r2SCAN meta-GGA gives Ge2Rh2Y3 (space group Pbcm) an Y 4d orbital occupancy per atom of 2.0, an yttrium 4d band centre (filled states only, Fermi level at zero) of -2.42 eV, a Rh 4d orbital occupancy per atom of 8.4, a rhodium 4d band centre (filled states only, Fermi level at zero) of -2.75 eV, a Ge 4s orbital occupancy per atom of 1.3 and a germanium 4s band centre (filled states only, Fermi level at zero) of -9.10 eV.
r2SCAN meta-GGA gives Y2Cu2Sn (space group Cmmm) an Y 4d orbital occupancy per atom of 2.2, an yttrium 4d band centre (filled states only, Fermi level at zero) of -2.26 eV, a Cu 3d orbital occupancy per atom of 9.7, a copper 3d band centre (filled states only, Fermi level at zero) of -3.39 eV, a Sn 5s orbital occupancy per atom of 1.4 and a tin 5s band centre (filled states only, Fermi level at zero) of -7.62 eV.
r2SCAN meta-GGA gives Nb2Rh2Ti3 (space group I4/mmm) a Ti 3d orbital occupancy per atom of 2.8, a titanium 3d band centre (filled states only, Fermi level at zero) of -2.07 eV, a Nb 4d orbital occupancy per atom of 4.4, a niobium 4d band centre (filled states only, Fermi level at zero) of -1.73 eV, a Rh 4d orbital occupancy per atom of 8.3 and a rhodium 4d band centre (filled states only, Fermi level at zero) of -3.35 eV.
r²SCAN+rVV10 gives Ag3Sc2Te6Y (space group C2/m) an Ag 4d orbital occupancy per atom of 9.9, an Ag 4d-band center vs. VBM (occupied states) of -4.02 eV, an Y 4d orbital occupancy per atom of 1.9, a Sc 3d orbital occupancy per atom of 1.6, a Sc 3d-band center vs. VBM (occupied states) of -2.52 eV and a Te 5s orbital occupancy per atom of 1.8.
r2SCAN meta-GGA predicts that cubic silver niobium oxide has an Ag 4d orbital occupancy per atom of 9.9, an Ag 4d-band center vs. VBM (occupied states) of -1.34 eV, a Nb 4d orbital occupancy per atom of 2.5, a Nb 4d-band center vs. VBM (occupied states) of -4.29 eV, an O 2p orbital occupancy per atom of 4.9 and an O 2p-band center vs. VBM (occupied states) of -2.73 eV.
r²SCAN+rVV10 gives P2SbSe6Tl (space group P2_1) a Tl 6s orbital occupancy per atom of 1.9, a Tl 6s-band center vs. VBM (occupied states) of -4.01 eV, a Tl 6p orbital occupancy per atom of 1.0, a Sb 5s orbital occupancy per atom of 1.9, a Sb 5s-band center vs. VBM (occupied states) of -8.33 eV and a Sb 5p orbital occupancy per atom of 2.4.
r²SCAN+U gives Br6NpSnTl (space group P-31c) a Tl 6s orbital occupancy per atom of 2.0, a Tl 6s-band center vs. VBM (occupied states) of -4.28 eV, a Tl 6p orbital occupancy per atom of 0.7, a Np 6d orbital occupancy per atom of 1.7, a Np 5f orbital occupancy per atom of 4.2 and a Np 5f-band center vs. VBM (occupied states) of -0.40 eV.
r²SCAN+rVV10 predicts that Br4CaCsK (space group I4mm) has a Cs 5p orbital occupancy per atom of 6.0, a Cs 5p-band center vs. VBM (occupied states) of -6.53 eV, a K 3p orbital occupancy per atom of 6.0, a K 3p-band center vs. VBM (occupied states) of -12.35 eV, a Br 4p orbital occupancy per atom of 5.8 and a Br 4p-band center vs. VBM (occupied states) of -0.99 eV.